HSE06 run on alpha-Bi2O3 (P21/c), at 5 GPa finished: calculated smallest valence-to-conduction band gap at the same k-point = 3.417 eV [measured: Bi2O3 (β, tetragonal, P-421c) at ambient pressure: band gap = 2.58 eV]
sX-LDA run on Cl1 H1 K2 O1 (P2₁/m, no. 11), uniaxially strained by -1% along [001] finished: calculated smallest valence-to-conduction band gap at the same k-point = 5.072 eV
HSE06 run on Al1 Ga3 P1 Sb3 (Cm, no. 8) finished: calculated smallest valence-to-conduction band gap at the same k-point = 0.724 eV
HSE06 run on Ag1 La1 Li2 P2 (P-3m1, no. 164), uniaxially strained by -1.5% along [0001] finished: calculated smallest valence-to-conduction band gap at the same k-point = 0.909 eV, energy relative to the unstrained structure = 1.569 meV per atom, tension-positive uniaxial stress = -1.862 GPa